[PBEsol on HSE06 geometries] SiO2 on Si(111), interstitial H (charge -1; 8.5 Å into the Si from the interface; nearest its centre are H at 0.0 Å, Si at 1.7 Å and Si at 2.4 Å) in a stack (remark: atoms' shifts narrowly missed their lab check; one small model of the interface): defect-induced initial-state Si 2p core-level shift for one atom 1.7 Å from the defect center = -0.47 eV, defect-induced initial-state Si 2p core-level shift for one atom 2.4 Å from the defect center = -0.36 eV, defect-induced initial-state Si 2p binding-energy shift averaged over 2 atoms 2.5 Å from the defect center = -0.35 eV, defect-induced initial-state Si 2p binding-energy shift averaged over 2 atoms 2.6 Å from the defect center = -0.46 eV, defect-induced initial-state Si 2p core-level shift for one atom 2.7 Å from the defect center = -0.47 eV, defect-induced initial-state Si 2p binding-energy shift averaged over 3 atoms 2.9 Å from the defect center = -0.30 eV